Computed values

Crystal; Functional; Remark; Result
CH3C(O)NCH* on Ir(111); rev-vdW-DF2; this method missed its lab check; reaction energy of formation from gaseous CH4, NH3, H2O and H2 3.08 eV
MoHBr3* on Mo(110); RPBE//rev-vdW-DF2; "the same calculation in rev-vdW-DF2 missed its lab check; some starts fell apart, so it may be short-lived"; E_f [reference phases: Mo(s), HBr(g), H2(g)] -4.19 eV